## Ti7Ru6Os3Sb4 (R-3m)
r2SCAN results
net spin moment: 0.0 μB/atom

## α-dinickel orthosilicate
r2SCAN+U results
energy gain ΔE of the spin-spiral (SS) state vs. the lowest collinear state: 0.0 meV per magnetic atom
angle away from parallel or antiparallel alignment for the spiral's nearest rotating spins: 0.00 deg
spin-spiral twist rate q: 0 ° per nm